formula	space group	case	method	ionization potential (IP) [eV]
Al1 In1 S3	R3c	(11-20) facet, 9.4 Å slab	GGA-PBEsol	6.17